First-principles data

monoclinic Bi₃Ga₅O₁₂ (space group Pm) by r2SCAN → volume per atom 13.2 Å³/atom
monoclinic SrTi₃O₇ (space group Cm) by r2SCAN → shear modulus 74 GPa, tensile modulus 192 GPa
triclinic MnW₇O₂₄ (space group P1̄) by r²SCAN+U → ρ_calc 6.83 g/cm^3, decomposition energy ΔEd (compound minus competing phases) 91 meV atom⁻¹
rhombohedral InGa₄Sb₅ (space group R3m) by HSE06 → calculated smallest direct band-gap energy Eg,dir 0.44 eV, calculated band gap including spin-orbit coupling 0.18 eV
orthorhombic In₂AsP (space group Pna2₁) by HSE06 → calculated smallest direct band-gap energy Eg,dir 0.91 eV, calculated band gap including spin-orbit coupling 0.83 eV
orthorhombic B₂AsP (space group Cmmm), hydrogen at an interstitial site (Hᵢ) by r²SCAN+rVV10 → Eb of one added H atom -1.58 eV, partial atomic volume of a single added H atom 6.2 Å3, net cell magnetic moment change ΔM for one added H atom 1 μB
rhombohedral Pt₂Bi₃ (space group R3̄c) by r2SCAN → volume per atom 26.0 Å³/atom
orthorhombic Ti₄V₂NiPd (space group Pmmm) by r2SCAN → maximum local magnetic moment 1.08 μB, spontaneous magnetization 0.00 T, absolute spin polarisation at the Fermi level 0.00 %, FM stabilisation energy against the most favourable competing order -27 meV per magnetic atom
Ni21Cd2In4SbN7 (space group P4/mmm) by r2SCAN → B0 200 GPa
Pd3Ga7 (space group Im-3m), (111) surface, slab: large by r2SCAN → oxygen adsorption energy calculated with the r²SCAN functional -0.13 eV, r²SCAN adsorption energy of OOH 2.84 eV, E_ads(O) − E_ads(OOH) (r²SCAN) -2.98 eV
(112)-oriented tetragonal HfCuAu surface (space group P4/nmm) by r2SCAN → surface energy 1.72 J m⁻²
Mg3CdS4 (space group Pm-3m) by r²SCAN+rVV10 → net magnetization 0.00 Bohr magnetons per atom
Bh CoPt (space group P-6m2) by r2SCAN → ρ_calc 15.78 g/cm^3, cohesive energy 5.25 eV/atom, electronic DOS g(EF) 0.852 per eV per atom [observed: CoPt (P4/mmm): density = 15.5 g/cm³ (permanent magnet grade)]
K2Na2Nd4Nb2O13 (space group C2/c) by r2SCAN → B0 89 GPa
MnPd2 (space group Pnma) by r2SCAN → E_f -0.46 eV/atom
orthorhombic Ba₆Ti₄Nb₄O₁₉ (space group Amm2) by r2SCAN → B0 132 GPa